DFT results

* BaAgAl$_3$ (space group I4mm, #107), neutral v$_{\mathrm{Al}}$ (4-fold site), 25 atoms per supercell: GGA-PBEsol density of states within about 0.4 eV of the Fermi energy 0.456 states/eV per atom
* Nb$_4$CuSi (space group P4/mcc, #124), Au$_{\mathrm{Cu}}$, 1 in every 4 substituted: r²SCAN density of states within about 0.4 eV of the Fermi energy 0.832 states/eV per atom
* ZrPdIn$_2$ (space group P4/mmm, #123), Cd$_{\mathrm{In}}$, 1 in every 16 substituted: HSE density of states within about 0.4 eV of the Fermi energy 0.369 states/eV per atom
* Ti$_6$AlAs$_2$ (space group P31m, #157), neutral v$_{\mathrm{As}}$, 27 atoms per supercell: HSE density of states within about 0.4 eV of the Fermi energy 0.522 states/eV per atom